First-principles data

CaBe2(PO4)2 (#14) by DFT-r2SCAN -> stiffness matrix element C46 -6.4 GPa
Mn7F18 (#2) by r2SCAN+U -> stiffness matrix element C24 -9.7 GPa, stiffness matrix element C25 -1.9 GPa, stiffness matrix element C26 -9.2 GPa, stiffness matrix element C34 -6.5 GPa, stiffness matrix element C35 -5.0 GPa, stiffness matrix element C36 0.9 GPa
C18H18AuN6NaO2S6 (#2) by r2SCAN+rVV10 -> stiffness matrix element C24 8.2 GPa, stiffness matrix element C25 -1.4 GPa, stiffness matrix element C26 -2.6 GPa, stiffness matrix element C34 6.0 GPa, stiffness matrix element C35 4.5 GPa, stiffness matrix element C36 -0.9 GPa
Sr2GeSb2 (#14) by r2SCAN+rVV10 -> stiffness matrix element C11 69.8 GPa, stiffness matrix element C12 24.5 GPa, stiffness matrix element C13 15.3 GPa, stiffness matrix element C22 60.4 GPa, stiffness matrix element C23 17.8 GPa, stiffness matrix element C33 82.0 GPa
YScO2(O2) (#8) by DFT-r2SCAN -> stiffness matrix element C44 97.6 GPa, stiffness matrix element C55 109 GPa, stiffness matrix element C66 72.9 GPa, stiffness matrix element C15 -48.8 GPa, stiffness matrix element C25 17.1 GPa, stiffness matrix element C35 7.5 GPa
CaCrP2O7 (#2) by r2SCAN+U -> stiffness matrix element C24 9.3 GPa, stiffness matrix element C25 0.0 GPa, stiffness matrix element C26 21.0 GPa, stiffness matrix element C34 3.6 GPa, stiffness matrix element C35 -16.8 GPa, stiffness matrix element C36 -8.2 GPa
Ba2CaAg2S4 (#12) by r2SCAN+rVV10 -> stiffness matrix element C11 94.2 GPa, stiffness matrix element C12 31.3 GPa, stiffness matrix element C13 35.1 GPa, stiffness matrix element C22 104 GPa, stiffness matrix element C23 37.9 GPa, stiffness matrix element C33 106 GPa
Sc3CuGe3 (C2/m) by DFT-r2SCAN -> stiffness matrix element C46 3.3 GPa
Cs2PtBrCl5 (#107) by r2SCAN+rVV10 -> stiffness matrix element C11 29.1 GPa, stiffness matrix element C12 7.1 GPa, stiffness matrix element C13 12.0 GPa, stiffness matrix element C33 23.0 GPa, stiffness matrix element C44 11.5 GPa, stiffness matrix element C66 7.5 GPa
Y3ReO7 (#20) by DFT-r2SCAN -> stiffness matrix element C44 94.7 GPa, stiffness matrix element C55 82.3 GPa, stiffness matrix element C66 68.7 GPa
Ca11Fe2N10 (Cm) by DFT-r2SCAN -> stiffness matrix element C11 123 GPa, stiffness matrix element C12 22.9 GPa, stiffness matrix element C13 31.4 GPa, stiffness matrix element C22 106 GPa, stiffness matrix element C23 37.3 GPa, stiffness matrix element C33 127 GPa
BaPdCuGa (#160) by DFT-r2SCAN -> stiffness matrix element C11 111 GPa, stiffness matrix element C12 53.0 GPa, stiffness matrix element C13 28.6 GPa, stiffness matrix element C33 86.8 GPa, stiffness matrix element C44 9.9 GPa, stiffness matrix element C14 -1.1 GPa
C16H11BrO2 (P-1) by r2SCAN+rVV10 -> stiffness matrix element C45 -0.8 GPa, stiffness matrix element C46 -0.6 GPa, stiffness matrix element C56 -1.2 GPa
HfPdCuIn (#216) by DFT-r2SCAN -> stiffness matrix element C11 171 GPa, stiffness matrix element C12 137 GPa, stiffness matrix element C44 78.9 GPa
HfTa2Te6 (C2/m) by r2SCAN+rVV10 -> stiffness matrix element C46 12.7 GPa
NiRhPt2 (#123) by DFT-r2SCAN -> stiffness matrix element C11 408 GPa, stiffness matrix element C12 149 GPa, stiffness matrix element C13 194 GPa, stiffness matrix element C33 304 GPa, stiffness matrix element C44 139 GPa, stiffness matrix element C66 81.9 GPa